Calculated properties

Task: estimate the r2SCAN+rVV10 result for a bilayer of MoSSe (S-Mo-Se from the bottom) on MoSSe (Se-Mo-S from the bottom) with its upper layer shifted 5/12 of the cell's long diagonal from AbA AbA stacking (at -4% biaxial strain, sites lettered from the bottom, anions in capitals, AbA BcB is at 1/3) (remark: not checked against measurements).
Answer: ΔE_tot w.r.t. AbA BcB stacking 7.72 meV per unit cell, interlayer distance between facing atomic planes 3.180 Å and ΔV (top vacuum − bottom vacuum) -35.4 mV

Q: What does harmonic transition-state theory on RPBE//rev-vdW-DF2 give for the reaction Si2H6* → SiH3SiH2* + H* on Ni-terminated δ-Ni2Si(100) (axes b < a < c) precovered with 5.7 CO per nm² (1.05 nm² cell) (remark: the layer rearranges into a higher form than its reference, and a lower one may exist)?
A: The log10 k_b (s⁻¹ per site, unit coverages) at 300 °C is 8.6.

Task: estimate the TASK on r2SCAN geometries result for Ga-site-doped InGaZnO4 (R3m, La/(La + Ga) = 6.25 at.%, N_La = 7.7×10²⁰ cm⁻³) (crystal with Ga and Zn in separate layers, periodic array of neutral dopants, at the undoped r2SCAN lattice, no spin-orbit coupling) (remark: not checked against measurements).
Answer: mean energy of the La f level in the conduction band (above the valence band edge) 5.92 eV, bottom of the La f level in the conduction band (above the valence band edge) 5.81 eV, top of the La f level in the conduction band (above the valence band edge) 6.01 eV, filling of the La f level in the conduction band 0.0 % and share on La of the La f level in the conduction band 39 %

Task: estimate the HISS result for Hf-site Si near the a-HfO2/a-SiO2 interface (0.3 Å into the amorphous HfO2 from interface 2, at a site bonded to 7 O, Fermi level at the VBM of amorphous HfO2, against Si and hcp Hf) (remark: one site in one model; not converged with the cell's size; a hybrid's energy for a metal is a doubtful reference; not checked against measurements).
Answer: defect formation energy in charge state +2 0.15 eV, defect formation energy in charge state +1 2.20 eV, defect formation energy in charge state 0 3.12 eV and defect formation energy in charge state -1 9.18 eV

Q: What does r2SCAN+rVV10 give for a near-interface Si dangling bond backed by three O, SiO2 on Si0.5Ge0.5(001) strained to Si (3.6 Å into the amorphous SiO2 from interface 2, total charge 0, reaction: Si-F + H2O → Si-OH + HF) (remark: one path at one site in one model; the products have a lower arrangement; not checked against measurements)?
A: The reverse activation energy is 0.64 eV and the energy difference between final and initial states, E_f − E_i is 0.61 eV.

Q: What does a mean-field microkinetic model on r2SCAN+rVV10//rev-vdW-DF2 (worse than guessing on published processes) give for thermal ALD of Cu on Cu(111) from [CuI]3, then AlH3(N(CH3)3) (doses: 10 Pa for 2 s then 100 Pa for 10 s, with 5 s purges) (remark: this model missed its lab check; growth may be false or begin too cold, as the functionals may put it too far downhill; unlimited, CVD-like growth from an endless supply of gas, off the film's composition; the co-reactant alone keeps depositing its own metal)?
A: The net growth per cycle (GPC) of Cu at 100 °C is 91 atoms/nm², the net growth per cycle (GPC) of Cu at 200 °C is 91 atoms/nm², the net growth per cycle (GPC) of Cu at 300 °C is 93 atoms/nm² and the net growth per cycle (GPC) of Cu at 400 °C is 94 atoms/nm².

Q: What does r2SCAN ΔSCF give for a Zn atom (neighbours O at 1.90, 1.92, 1.92 and 2.03 Å; nearest metal Zn at 2.88 Å; 2.3 Å from the defect) at interstitial H (charge +1; as a hydroxyl; nearest metals Zn at 2.3 Å, Zn at 2.3 Å, Zn at 2.4 Å, Zn at 2.6 Å and Zn at 2.9 Å) in amorphous gallium zinc oxide with an atomic Ga:Zn ratio of 1:5 (remark: not checked against measurements; a learned potential made the glass; without the cell's charged background, about 0.2 eV higher per unit of positive charge)?
A: The core-electron binding energy shift ΔCEBE of Zn 2p from the Zn mean in the defect-free film is -0.22 eV.

Q: What does DFT (r2SCAN) give for a substitutional Ca impurity at the In site in InAlP2 (P-4m2)?
A: The nearest-neighbour Ca–P distance, charge state 0 is 2.73 Å, the displacement of Ca from the lattice site in charge state 0 is 0.16 Å, the nearest-neighbour Ca–P distance, charge state -1 is 2.71 Å and the displacement of Ca from the lattice site in charge state -1 is 0.01 Å.

Task: estimate the LAK on r2SCAN geometries result for an In atom (bonded to 5 O; to 6 O without the defect; 2.05 Å from the defect) at an O vacancy holding one H (charge -1; as H on metal; the missing O was bonded to 3 In and 1 Zn; nearest metals In at 2.1 Å, In at 2.1 Å, In at 2.4 Å, Zn at 2.4 Å and Zn at 3.0 Å) in InGaZnO4 in the amorphous phase (remark: such values missed their lab check, which had only other elements; a learned potential made the glass; it may ionize in a larger cell; metals trap two of the electrons, and in HSE06 such forms are almost never as stable as charge +1).
Answer: ¹¹⁵In quadrupole coupling C_Q (eQV_zz/h) 176 MHz

Q: What does DFT (PBEsol) give for tetragonal HfO2:La,P (P42/nmc, 6.25% La and 6.25% P relative to all cations) (stress-free, one quasi-random Hf28La2P2O64 cell) (remark: not checked against measurements; the tetragonal cell is distorted, and is tetragonal only on average; the cell is held, and may deform if free)?
A: The average high-frequency dielectric constant ε_∞ is 4.99.

Task: estimate the DFT (r2SCAN) result for a Si vacancy with N in place of C beside it near the interface of nitrided SiO2 on the polar faces of 4H-SiC (3.2 Å into the 4H-SiC from interface 1, the Si face, (0001), of 4H-SiC against nitrided SiO2) (remark: one site in one model; a broken-symmetry spin state; the same calculation in HSE06 missed its lab check).
Answer: trap energy E_T − E_V for the 0/-1 transition, with E_V of 4H-SiC 1.09 eV

Q: What does HSE06-D3(BJ) give for the band of the Si-O stretch of OH bonded to Hf and Si (one mode per cell) at the reacting site after the step O-H* + HfI4 → O-HfI3* + HI on α-cristobalite SiO2(101) with 4.9 single silanols per nm² (1.6 nm² cell) (remark: the product may have lower forms)?
A: The d_avg of the bonds involved in the stretching mode is 1.677 Å.

Task: estimate the LC-ωPBE-D3(BJ)/SMD//B3LYP-D4 result for the splitting of the Si–Cl bond in Si(SiH3)3–Cl (a cluster mimicking Si after halogen-based etching) on reaction with H3PO4 under aqueous conditions (3 further explicit waters, etchant at 1 mol/L, associative path) (remark: this method missed its lab check; no saddle was found, so a constrained structure stands in for it).
Answer: relative free energy of TS2 at 25 °C (Si-Cl cleavage, separated reactants taken as zero) 53.0 kJ mol⁻¹

Q: What does hybrid DFT (HSE06) give for Pd on Ta's site in B-Ta2O5 (C2/c) (remark: less sure for a partly filled d or f shell; an unsure finite-size correction; a charge may not be stable; the host's gap is unsure)?
A: The (-5/-4) level relative to the valence band maximum is 4.41 eV and the (-5/-4) level's depth below the conduction band minimum is 0.34 eV.

Task: estimate the DFT (r2SCAN) result for an excess bromine atom in a-WSi2 (mean over cells) (remark: not checked against measurements; the glass itself settled at a site, which makes this unsure; a site's energy may be too low, if the glass itself settled; a most stable site has a host atom moved to another place, and a lower one may have been missed; a learned potential made the glass).
Answer: ΔE_ZPE for the solution energy at the most stable site from Br2(g) 0.02 eV

Task: estimate the r2SCAN+rVV10 result for the reaction Si-O + H2 → Si-H + H-O of one molecule with one Si-O bond in amorphous La2Si2O7 (at one 1.63 Å bond picked as typical, with the attacked Si bonded to 4 O, and the leaving O to 1 Si and 2 La at angles of 103° and 134° to the bond, in the product) (remark: a learned potential made the glass; other bonds change too).
Answer: interatomic distance from the attacked Si center to the leaving-group O 3.00 Å, interatomic distance from the attacked Si center to the attacking H of the reacting molecule 1.48 Å, d(H_attacking–H_transferred) 2.13 Å and O(leaving)–H(transferred) distance 0.98 Å

Q: What does rev-vdW-DF2 give for an ordered monolayer of the aminosilane C10H16F9NSi (O-H* + R-SiMe2(NMe2) → O-SiMe2R* + HNMe2, R = 1H,1H,2H,2H-perfluorohexyl) on β-Si3N4(0001) substrate with 6.0 OH sites/nm² and 6.0 NH sites/nm² (2 molecules per nm², 1 per cell) (remark: this kind of calculation missed its lab check; such tilts were far too large)?
A: The tail-group tilt (from surface normal) is 36 degrees.

Task: estimate the RPBE on r2SCAN geometries result for a knocked-on selenium atom in WSe2 (2H polytype, bonded to 3 W, 150-atom cell at 0 K, at r2SCAN+rVV10's lattice, kicked about 3° off the line of one of its bonds, towards that neighbour, 3° from pointing at a bonded neighbour, 46° from the c axis, on a line that passes 0.1 Å from the W atom 2.5 Å ahead, one trajectory after a recoil of 35.7 eV) (remark: not checked against measurements).
Answer: maximum potential energy along the trajectory relative to the perfect crystal 25.71 eV

Task: estimate the HSE06 on r2SCAN geometries result for an In atom (bonded to 4 O and 1 H; to 5 O without the defect; 2.33 Å from the defect) at an O vacancy holding one H (charge +1; as H on metal; the missing O was bonded to 2 In and 1 Zn; nearest metals Zn at 1.8 Å, In at 2.0 Å, In at 2.3 Å, In at 3.2 Å and Zn at 3.5 Å) in amorphous indium zinc oxide with an atomic In:Zn ratio of 1:2 (remark: such values missed their lab check, which had only other elements; a learned potential made the glass).
Answer: ¹¹⁵In quadrupole coupling C_Q (eQV_zz/h) 172 MHz

Task: estimate the r2SCAN+rVV10 result for atomic N adsorbed on bare Au(111) (coverage 0.86 per nm²) (remark: the real surface's reconstruction is left out).
Answer: energy cost of deforming the surface to its adsorbed geometry 0.23 eV, ΔE_int of the deformed adsorbate and slab -2.59 eV, E_ads,nl (nonlocal dispersion part of the adsorption energy) -0.15 eV, ΔZPVE upon adsorption 0.08 eV and largest harmonic wavenumber of the adsorbed species 438 cm^-1

Q: What does HSE06 ΔSCF on r2SCAN geometries give for Se on S's site next to Ti on Mo's site in 2H-MoS2 (P63/mmc) (2H polytype, at the measured lattice, charge -2, atom: Mo with 5 S at 2.39 to 2.40 Å and 1 Se at 2.52 Å, 2.5 Å from the defect) (remark: such values missed their lab check, which had only other elements)?
A: The Mo 3d core-electron binding energy shift (ΔCEBE) relative to the pristine lattice is -1.09 eV.

Q: What does TASK on r2SCAN geometries give for Zn2SnO4 (P4122) with Mo on 12.5% of the Sn sites (1.5×10²¹ cm⁻³) (periodic array of neutral dopants, at the undoped r2SCAN lattice, no spin-orbit coupling) (remark: not checked against measurements)?
A: The percentage contribution of molybdenum to the conduction band minimum (CBM) is 3.1 % and the exchange splitting of the conduction band minimum (minority minus majority spin) is 0.015 eV.

Q: What does hybrid DFT (HSE06) give for a substitutional Ca impurity at the Si site in Si2CN4 (Aea2) (with the pure elements as reservoirs) (remark: not checked against measurements)?
A: The formation energy for E_F in the middle of the band gap is 2.21 eV, the ground-state defect charge for E_F − E_V = E_g/2 is -2 e, the formation energy at the VBM for charge state +4 is 2.37 eV, the formation energy at the VBM for charge state +1 is 4.03 eV, the formation energy at the VBM for charge state 0 is 5.07 eV and the formation energy at the VBM for charge state -1 is 6.32 eV.

Task: estimate the DFT (r2SCAN) result for an ordered alloy formed by replacing 1 out of every 16 Ru atoms with Mg in Ru (P63/mmc) (neutral Ru15Mg cell of symmetry P-6m2, in tension along [0001], other stresses relaxed) (remark: run without spin, though a magnetic state lies lower at the highest stress).
Answer: ε_trans along [2-1-10] at ε_axial = +15% -2.8 %, ε_trans along [2-1-10] at ε_axial = +17.5% -3.2 % and ε_trans along [2-1-10] at ε_axial = +20% -3.6 %